DFT results

wurtzite carborundum, pressure: 10 GPa by GGA-PBE -> mass density 3.293 g cm⁻³, mean nearest-neighbour distance 1.869 Å, shortest interatomic distance involving Si 1.869 Å; vs lab value: SiC (2H wurtzite, P63mc) at ambient pressure: density = 3.2 g/cm³ (single crystal, X-ray density, X-ray diffraction)